Simulation summary

wurtzite AlN, Zn_Al-Ge_Al associate, charge -1, spin 1/2, about C1 symmetry, nucleus: Al with 4 N at 1.89 to 1.90 Å, 5.21 Å from the atom with the most spin / r²SCAN on HSE06 geometries (remark: this charge is never the stable one) / ²⁷Al quadrupolar coupling constant: 1.90 MHz / spin density integrated over the atom's Voronoi cell: 0.004 electrons
θ-Al2O3, Si_Al-Hf_Al associate, charge -1, spin 1/2, on the Al site with 4 O at a mean 1.77 Å and the Al site with 6 O at a mean 1.93 Å, about Cs symmetry, nucleus: Al with 6 O at 1.82 to 2.03 Å, 4.59 Å from the atom with the most spin / DFT-HSE06 / ²⁷Al quadrupolar coupling constant: -5.74 MHz / quadrupolar asymmetry parameter ηQ: 0.79 / spin density integrated over the atom's Voronoi cell: 0.009 electrons / local s-channel spin population (PAW-sphere projection): 0.004 electrons / spin-up minus spin-down p occupation in the atom's PAW sphere: 0.004 electrons / integrated d spin density inside the atomic PAW sphere: 0.001 electrons
β-Ga2O3 (C2/m, #12), Mg_Ga-Al_Ga associate, charge 0, spin 1/2, on the Ga site with 6 O at a mean 2.00 Å and the Ga site with 6 O at a mean 2.00 Å, about C1 symmetry, nucleus: Al with 6 O at 1.88 to 2.00 Å, part of the defect, 2.0 Å from the atom with the most spin / DD-PBE0 on HSE06 geometries / ²⁷Al quadrupolar coupling constant: 4.78 MHz / spin density integrated over the atom's Voronoi cell: -0.007 electrons
bixbyite In2O3, Mo_In-Al_In associate, charge +2, spin 1/2, on the In site with 6 O at a mean 2.18 Å and the In site with 6 O at a mean 2.19 Å, about C1 symmetry, nucleus: Al with 5 O at 1.83 to 1.97 Å, part of the defect, 3.53 Å from the atom with the most spin / DFT-HSE06 / ²⁷Al quadrupolar coupling constant: 5.89 MHz / quadrupolar asymmetry parameter ηQ: 0.41 / spin density integrated over the atom's Voronoi cell: 0.001 electrons
ordered Hf0.5Zr0.5O2 (Pc, #7), W_Hf-Al_Hf associate, polar orthorhombic phase, Hf and Zr in alternate (001) planes, charge -2, spin 3/2, about C1 symmetry, nucleus: Al with 6 O at 1.87 to 2.12 Å, part of the defect, 3.71 Å from the atom with the most spin / PBEsol on HSE06 geometries / ²⁷Al quadrupolar coupling constant: -7.01 MHz / spin density integrated over the atom's Voronoi cell: 0.003 electrons
cubic Y2O3 (Ia-3), Al on Y's site next to Al on Y's site, charge +1, spin 1/2, on the Y site with 6 O at a mean 2.28 Å and the Y site with 6 O at a mean 2.28 Å, about C1 symmetry, nucleus: Al with 4 O at 1.82 to 1.88 Å, part of the defect, 3.02 Å from the atom with the most spin / DFT-HSE06 (remark: a lower, rearranged state exists) / ²⁷Al quadrupolar coupling constant: -5.21 MHz / quadrupolar asymmetry parameter ηQ: 0.84 / spin density integrated over the atom's Voronoi cell: -0.004 electrons / local s-channel spin population (PAW-sphere projection): -0.001 electrons / spin-up minus spin-down p occupation in the atom's PAW sphere: -0.001 electrons / integrated d spin density inside the atomic PAW sphere: -0.001 electrons
α-quartz GeO2, P_Ge-Al_Ge associate, charge +1, spin 1/2, about C1 symmetry, nucleus: Al with 4 O at 1.69 to 1.85 Å, part of the defect, 1.85 Å from the atom with the most spin / DD-PBE0 on HSE06 geometries (remark: HSE06, which gave the structure, may spread the hole too far; the sign means little, as η is near 1) / ²⁷Al quadrupolar coupling constant: -13.9 MHz
HfSiO4 (I41/amd, #141), H_i-Al_Si associate, charge +1, spin 1/2, about C1 symmetry, nucleus: Al with 4 O at 1.68 to 1.81 Å, part of the defect, 1.81 Å from the atom with the most spin / PBEsol on HSE06 geometries / ²⁷Al quadrupolar coupling constant: -17.6 MHz / spin density integrated over the atom's Voronoi cell: -0.002 electrons